First-principles data

compound  symmetry  theory  result
Ba2CuIrO6  I4/m  r2SCAN  n-type DOS effective mass 3.7 m_e; 300 K effective density of conduction-band states N_C 1.8e+20 per cm³; energy of the next same-spin conduction band above the lowest conduction band 0.12 eV; hole effective mass m_h* 4.6 m_e; valence-band density-of-states effective mass 7.1 m_e; effective density of states in the valence band at room temperature 4.7e+20 per cm³
Zr2AtBr5  Amm2  r2SCAN+rVV10  n-type DOS effective mass 2.6 m_e; 300 K effective density of conduction-band states N_C 1.1e+20 per cm³; energy separation to the next conduction band 0.21 eV; hole effective mass m_h* 0.27 m_e; valence-band density-of-states effective mass 2.2 m_e; effective density of states in the valence band at room temperature 8.1e+19 per cm³
K₂NaZnB₅O₁₀  C2/c, monoclinic  r2SCAN  n-type DOS effective mass 0.57 m_e; 300 K effective density of conduction-band states N_C 1.1e+19 per cm³; energy separation to the next conduction band 0.20 eV; hole effective mass m_h* 11 m_e; valence-band density-of-states effective mass 12 m_e; effective density of states in the valence band at room temperature 1e+21 per cm³
CsCu₂BrCl₂  P2₁/m, monoclinic  r2SCAN+rVV10  n-type DOS effective mass 0.42 m_e; 300 K effective density of conduction-band states N_C 6.8e+18 per cm³; energy separation to the next conduction band 1.60 eV; hole effective mass m_h* 6.9 m_e; valence-band density-of-states effective mass 5.5 m_e; effective density of states in the valence band at room temperature 3.2e+20 per cm³
BaZnGeO4  P63  r2SCAN  n-type DOS effective mass 0.39 m_e; 300 K effective density of conduction-band states N_C 6.2e+18 per cm³; energy separation to the next conduction band 1.81 eV; hole effective mass m_h* 9.2 m_e; valence-band density-of-states effective mass 8.5 m_e; effective density of states in the valence band at room temperature 6.2e+20 per cm³
Y₃AlO₆ (yttrium aluminum oxide)  R3̄, rhombohedral  r2SCAN  n-type DOS effective mass 4.3 m_e; 300 K effective density of conduction-band states N_C 2.2e+20 per cm³; energy separation to the next conduction band 0.09 eV; hole effective mass m_h* 2.3 m_e; valence-band density-of-states effective mass 6.0 m_e; effective density of states in the valence band at room temperature 3.7e+20 per cm³
LiCeTiO₄ (lithium cerium titanium oxide)  P4/nmm, tetragonal  r2SCAN+U  n-type DOS effective mass 2.2 m_e; 300 K effective density of conduction-band states N_C 8.5e+19 per cm³; energy of the next same-spin conduction band above the lowest conduction band 0.00 eV; energy offset to the CBM of the other spin channel 0.02 eV; hole effective mass m_h* 4.0 m_e; valence-band density-of-states effective mass 2.9 m_e
Li₃ScP₂ (lithium scandium phosphide)  P3̄m1, trigonal  r2SCAN  n-type DOS effective mass 1.2 m_e; 300 K effective density of conduction-band states N_C 3.2e+19 per cm³; energy separation to the next conduction band 1.76 eV; hole effective mass m_h* 0.32 m_e; valence-band density-of-states effective mass 0.48 m_e; effective density of states in the valence band at room temperature 8.3e+18 per cm³
BaMnF₆ (barium manganese fluoride)  R3̄m, rhombohedral  r2SCAN+U  n-type DOS effective mass 7.5 m_e; 300 K effective density of conduction-band states N_C 5.1e+20 per cm³; energy of the next same-spin conduction band above the lowest conduction band 0.00 eV; energy offset to the CBM of the other spin channel 0.69 eV; hole effective mass m_h* 4.8 m_e; valence-band density-of-states effective mass 6.6 m_e
La₃NpO₆Cl₃  P6₃/m, hexagonal  r2SCAN  n-type DOS effective mass 4.4 m_e; 300 K effective density of conduction-band states N_C 2.3e+20 per cm³; energy of the next same-spin conduction band above the lowest conduction band 0.21 eV; hole effective mass m_h* 9.1 m_e; valence-band density-of-states effective mass 8.2 m_e; effective density of states in the valence band at room temperature 5.9e+20 per cm³
MgGaCrO₄ (magnesium gallium chromium oxide)  P4₁22, tetragonal  r2SCAN+U  n-type DOS effective mass 3.4 m_e; 300 K effective density of conduction-band states N_C 1.5e+20 per cm³; energy of the next same-spin conduction band above the lowest conduction band 0.00 eV; hole effective mass m_h* 24 m_e; valence-band density-of-states effective mass 25 m_e; effective density of states in the valence band at room temperature 3.1e+21 per cm³
SrMnSi4O10  P4/ncc  r2SCAN+U  n-type DOS effective mass 0.68 m_e; 300 K effective density of conduction-band states N_C 1.4e+19 per cm³; energy of the next same-spin conduction band above the lowest conduction band 0.34 eV; hole effective mass m_h* 43 m_e; valence-band density-of-states effective mass 16 m_e; effective density of states in the valence band at room temperature 1.6e+21 per cm³